Simulation summary

r²SCAN run on the 180° domain wall on (010) in polar orthorhombic (Pca21) HfO2, with the tetragonal pattern reversed and the polar layers shifted by half a cell, at +1% biaxial strain across the polar axis (remark: not checked against measurements) finished: change of P across the DW, with O remaining inside its cation tetrahedron = 96.6 μC cm⁻²
r2SCAN+rVV10 run on 180° domain wall of (110) orientation in Hf₀.₇₅Zr₀.₂₅O₂ in its polar orthorhombic Pca2_1 structure, with the tetragonal pattern kept and the polar layers shifted by half a cell, cations ordered with one Zr in each 12-atom cell (remark: not checked against measurements) finished: change of P across the DW, with O remaining inside its cation tetrahedron = 108.0 μC cm⁻², interfacial expansion normal to the DW = 9 pm